Simulation summary

[PBE+D3(BJ)] Ga3N2As [I-4m2]: density of states N(E) averaged over approximately EF ± 0.2 eV = 0.096 states/eV per atom
[PBE] MnNiO2 [P4/mmm], (110) surface, 8.7 Å film (remark: not the ground state; doubtful): density of states N(E) averaged over approximately EF ± 0.2 eV = 0.582 states/eV per atom, spin polarization near the Fermi level = -30.72 %